Compound & Symmetry & System & Theory & Remark & Result \\
\hline
TaLiO3 & C2/c & - & PBE & - & shortest Li–X distance (X in the first shell) 2.015 Å; longest Li–neighbour distance in the first coordination sphere 2.265 Å \\
zabuyelite (Li2CO3) & C2/c & - & PBE & - & shortest Li–X distance (X in the first shell) 1.907 Å; longest Li–neighbour distance in the first coordination sphere 2.037 Å \\
Li2N2S3O3 & C2 & - & LDA & - & shortest Li–X distance (X in the first shell) 1.991 Å \\
Mn2LiNaS4 & Pm & - & PBE & - & shortest Li–X distance (X in the first shell) 2.318 Å; longest Li–neighbour distance in the first coordination sphere 2.342 Å \\
Chevrel-phase Mo6LiSe8 & - & +3% [1-100] uniaxial strain & PBEsol & doubtful: the cell may not be fully relaxed & shortest Li–X distance (X in the first shell) 2.508 Å; longest Li–neighbour distance in the first coordination sphere 2.508 Å \\
NbLiO3 & C2/m & - & PBEsol & - & shortest Li–X distance (X in the first shell) 2.035 Å; longest Li–neighbour distance in the first coordination sphere 2.072 Å \\
MgLi4GeO4 & C2/m & - & PBEsol & - & shortest Li–X distance (X in the first shell) 1.912 Å; longest Li–neighbour distance in the first coordination sphere 2.200 Å \\
Pd6LiNa & C2/m & - & r²SCAN & - & shortest Li–X distance (X in the first shell) 2.679 Å; longest Li–neighbour distance in the first coordination sphere 2.792 Å \\
BiCu4LiO4 & C2 & - & PBEsol & - & shortest Li–X distance (X in the first shell) 1.960 Å; longest Li–neighbour distance in the first coordination sphere 2.065 Å \\
clinopyroxene-type VLiO3 & - & - & PBEsol & - & shortest Li–X distance (X in the first shell) 1.976 Å; longest Li–neighbour distance in the first coordination sphere 2.263 Å \\